Simulation summary

formula; space group; experimental value; functional; remark; result
NpMoB4; Cmmm; -; r2SCAN; -; "site magnetic moment (max.) 3.07 Bohr magnetons; spontaneous magnetization 0.00 T; modulus of the electron spin polarization P(EF) 0.0 %; E(lowest non-FM order) − E(FM) -29 meV per magnetic atom"
KCrAs2S7; #5; -; r2SCAN; -; "site magnetic moment (max.) 2.71 Bohr magnetons; spontaneous magnetization 0.00 T; E(lowest non-FM order) − E(FM) -6 meV per magnetic atom"
K2RuSbO6; R-3; -; r2SCAN; -; "site magnetic moment (max.) 1.37 Bohr magnetons; spontaneous magnetization 0.00 T; E(lowest non-FM order) − E(FM) -257 meV per magnetic atom"
LiCrS; F-43m; -; r2SCAN; -; "site magnetic moment (max.) 3.72 Bohr magnetons; spontaneous magnetization 0.00 T; E(lowest non-FM order) − E(FM) -271 meV per magnetic atom"
Y3Mg3Ga2Si; P-6; -; r2SCAN; -; "site magnetic moment (max.) 0.07 Bohr magnetons; spontaneous magnetization 0.04 T; modulus of the electron spin polarization P(EF) 25 %"
MnCo2Zn; Fm-3m; -; r2SCAN; -; "site magnetic moment (max.) 3.23 Bohr magnetons; spontaneous magnetization 0.00 T; modulus of the electron spin polarization P(EF) 0.0 %; E(lowest non-FM order) − E(FM) -16 meV per magnetic atom"
(NH4)2TcCl6; Fm-3m; -; r²SCAN+rVV10; -; "site magnetic moment (max.) 2.06 Bohr magnetons; spontaneous magnetization 0.00 T; E(lowest non-FM order) − E(FM) -12 meV per magnetic atom"
CdMn4Fe3O12; #204; -; r2SCAN; -; "site magnetic moment (max.) 3.58 Bohr magnetons; spontaneous magnetization 0.00 T; modulus of the electron spin polarization P(EF) 100 %; E(lowest non-FM order) − E(FM) -92 meV per magnetic atom"
GdCuSi; #194; GdCuSi (AlB2 type, P6/mmm): saturation moment per atom 2.3 μB; PBE; -; "site magnetic moment (max.) 6.98 Bohr magnetons; spontaneous magnetization 1.43 T; modulus of the electron spin polarization P(EF) 69 %; E(lowest non-FM order) − E(FM) 5 meV per magnetic atom"
URuSi; Pnma; -; r2SCAN; -; "site magnetic moment (max.) 1.73 Bohr magnetons; spontaneous magnetization 0.00 T; modulus of the electron spin polarization P(EF) 0.0 %; E(lowest non-FM order) − E(FM) -23.9 meV per magnetic atom"
Mn8Al7Si9; P4mm; -; r2SCAN; the magnetic order is undecided; "site magnetic moment (max.) 0.22 Bohr magnetons; spontaneous magnetization 0.04 T; modulus of the electron spin polarization P(EF) 97 %; E(lowest non-FM order) − E(FM) 1 meV per magnetic atom"
Sc3Fe4AlGe; #24; -; r2SCAN; -; "site magnetic moment (max.) 2.62 Bohr magnetons; spontaneous magnetization 0.58 T; modulus of the electron spin polarization P(EF) 21 %; E(lowest non-FM order) − E(FM) 32 meV per magnetic atom"
KFePdF6; Pmma; -; r²SCAN+U; -; "site magnetic moment (max.) 4.03 Bohr magnetons; spontaneous magnetization 0.00 T; E(lowest non-FM order) − E(FM) -177 meV per magnetic atom"
YMn3FeB; #191; -; r2SCAN; -; "site magnetic moment (max.) 2.85 Bohr magnetons; spontaneous magnetization 1.48 T; modulus of the electron spin polarization P(EF) 35 %; E(lowest non-FM order) − E(FM) 27.2 meV per magnetic atom"
V4IrPtB4; Pmmm; -; r2SCAN; -; "site magnetic moment (max.) 0.09 Bohr magnetons; spontaneous magnetization 0.01 T; modulus of the electron spin polarization P(EF) 0.0 %"
Ag2Mn3O8; C2/m; -; PBE; -; "site magnetic moment (max.) 2.32 Bohr magnetons; spontaneous magnetization 0.54 T; modulus of the electron spin polarization P(EF) 100 %; E(lowest non-FM order) − E(FM) 10 meV per magnetic atom"